Calculated properties

compound	space group	theory	remark	result
TaW2Nb	F-43m	PET-OMAD-S (machine-learned potential)	-	formation energy -0.05 eV/atom
CaSc2Pd3	P4/mmm	DFT-PBEsol	without LO-TO splitting	highest optical phonon frequency at Γ 245 1/cm